Task: estimate the rev-vdW-DF2 result for the band of the C-C stretch of CH bonded to two C and Hf (the lower in wavenumber of 2 such; 2 modes per cell) at the reacting site after the step O-H* + HfCp2Cl2 → O-Hf(C5H5)2Cl* + HCl on hydroxylated m-HfO2(-111) with 2.3 terminal and 2.3 bridging OH groups per nm² (cell area 1.3 nm²) (remark: such values missed their lab check in r2SCAN+rVV10; the product may have lower forms).
Answer: harmonic band position averaged over modes with intensities as weights 1126 cm-1

Task: estimate the DFT (PBEsol) result for the band of the O-H stretch of weakly hydrogen-bonded OH bonded to Si (one mode per cell) at the reacting site before the step O-MoCl4* + H2S → O-MoCl3(SH)* + HCl (earlier: MoCl5 binds at O-H and loses Cl as HCl) on OH-terminated α-cristobalite SiO2(101) with 4.9 single Si-OH groups per nm² (cell area 1.6 nm²) (remark: such values missed their lab check in r2SCAN+rVV10).
Answer: harm. freq. 3491 cm-1

Task: estimate the r2SCAN+rVV10 result for a gain peak (mostly the O-H stretch of weakly hydrogen-bonded OH bonded to three La; the highest in wavenumber of 3 such) in the infrared difference spectrum (after less before, reacting groups only, field normal to the surface, 20 cm-1 line width) of the step O-H* + HfCl4 → O-HfCl3* + HCl on La2O3(0001) (hexagonal, hydroxylated, 10.0 OH/nm²) (cell area 1.2 nm²) (remark: such values missed their lab check in r2SCAN+rVV10; one of several forms of this termination; the product may have lower forms).
Answer: harm. freq. 3788 cm-1

Q: What does PBEsol at r2SCAN's lattice give for Mo on In's site next to interstitial O in bixbyite In2O3 (Ia-3) (charge +1, C1 symmetry, local vibrational mode: the highest of 6, mainly a stretch of Mo-O) (remark: its lab check passed, but had no case like this)?
A: The harm. freq. is 813 cm-1.

Q: What does rev-vdW-DF2 give for the band of the symmetric W-F stretch of F bonded to W (one mode per cell) at the reacting site after the step WF6 → WF5* + F* on (2×2)-O/Ru(0001), 0.25 ML in hcp hollow sites (cell area 1.0 nm²) (remark: such values missed their lab check in r2SCAN+rVV10; the product may have lower forms)?
A: The harm. freq. is 702 cm-1.

Task: estimate the r2SCAN+rVV10 result for a gain peak (mostly the Ge-H stretch of GeH bonded to three Ge) in the infrared difference spectrum (after less before, reacting groups only, field normal to the surface, 20 cm-1 line width) of the step SiH4(g) → SiH3* + H* (at the two atoms of one dimer (bare Ge and bare Ge)) on Ge (001) (2×1 phase, Cl-capped elsewhere) (cell area 2.6 nm²) (remark: the product may have lower forms).
Answer: harm. freq. 2097 cm-1

Q: What does rev-vdW-DF2 give for the band of the O-H stretch of weakly hydrogen-bonded OH bonded to Ga (one mode per cell) at the reacting site after the step O-H* + AlMe3 → O-AlMe2* + CH4 on amorphous InGaZnO4 with a surface OH density of 6.9 nm⁻² (cell area 1.2 nm²) (remark: such values missed their lab check in r2SCAN+rVV10; one small patch, and a learned potential made the glass; the product may have lower forms)?
A: The harm. freq. is 3633 cm-1.

Q: What does rev-vdW-DF2 give for the band of the wag of NH2 bonded to Hf and Si (the lower in wavenumber of 2 such; one mode per cell) at the reacting site before the step N-HfCl(NH2)2* + NH3 → N-Hf(NH2)3* + HCl (earlier: HfCl4 binds at N-H and loses Cl as HCl, then NH3 replaces the grafted group's Cl with NH2, releasing HCl (twice)) on β-Si3N4(0001) covered with NH2 (6.0 nm⁻²) and NH (6.0 nm⁻²) (cell area 1.5 nm²) (remark: such values missed their lab check in r2SCAN+rVV10)?
A: The harm. freq. is 826 cm-1.

Task: estimate the r2SCAN meta-GGA result for the Ge_Y–Al_Y pair in cubic yttrium oxide (No. 206) (charge -1, C1 symmetry, local vibrational mode: the highest of 3 found about its light atoms, mainly a stretch of O-Al) (remark: its lab check passed, but had no case like this).
Answer: harm. freq. 678 cm-1 and harmonic frequency ω with an O atom 1.80 Å away from the defect's Al labeled as ¹⁸O instead of ¹⁶O 664 cm-1

Q: What does r2SCAN meta-GGA give for the V_O–B_Si pair in hafnon (hafnium silicate) (charge 0, Cs symmetry, local vibrational mode: the highest of 2) (remark: its lab check passed, but had no case like this)?
A: The harm. freq. is 1223 cm-1, the harmonic wavenumber ν̃ after ¹¹B → ¹⁰B isotope substitution of the defect boron atom is 1265 cm-1 and the harmonic frequency ω with an O atom 1.39 Å away from the defect's B labeled as ¹⁸O instead of ¹⁶O is 1215 cm-1.

Q: What does HSE06 at r2SCAN's lattice give for the Si_In–Be_In pair in cubic indium phosphide (No. 216) (charge 0, Cs symmetry, local vibrational mode: the highest of 12 found about its light atoms) (remark: further local modes may be missing; the cell may be too small)?
A: The ω_harm (64-site cell, 1 k-point) is 479 cm-1.

Q: What does rev-vdW-DF2 give for the band of the symmetric Si-H stretch of SiH2 bonded to Cl and Ge (one mode per cell) at the reacting site after the step SiH3Cl(g) → SiH2Cl* + H* (at neighbouring atoms of two dimers in one row (bare Si and bare Ge)) on clean Si(001)-(2×1) surface (cell area 2.4 nm²) (remark: the product may have lower forms)?
A: The harm. freq. is 2134 cm-1.